Computed values

## amorphous Al2O3 between Mo(110) electrodes with 6.2 more O per nm², Ti on Al's site (2.3 Å into the amorphous Al2O3 from the electrode's outer plane; nearest its centre are Ti at 0.0 Å, O at 1.9 Å and O at 2.0 Å) in a stack
PBEsol on r2SCAN geometries results
remark: atoms' shifts narrowly missed their lab check; one small model of the interface; the stack has a lower, rebuilt form; includes a wider rearrangement of the stack; atoms move off their sites
initial-state contribution to the defect-induced Mo 3d binding-energy shift of an atom 3.0 Å from the defect's center: -0.19 eV
initial-state contribution to the defect-induced Mo 3d binding-energy shift of an atom 3.1 Å from the defect's center: -0.14 eV
initial-state contribution to the defect-induced O 1s binding-energy shift of an atom 3.2 Å from the defect's center: -0.02 eV
defect-induced Al 2p XPS binding energy shift in the initial-state approximation, averaged over the 2 atoms forming the lower-valued of 2 sets located 3.2 Å from the center of the defect: 0.03 eV
initial-state ΔBE(Al 2p) due to the defect (single atom, higher ΔBE of 2 site types 3.2 Å from defect center): 0.17 eV
initial-state contribution to the defect-induced O 1s binding-energy shift of an atom 3.3 Å from the defect's center: 1.16 eV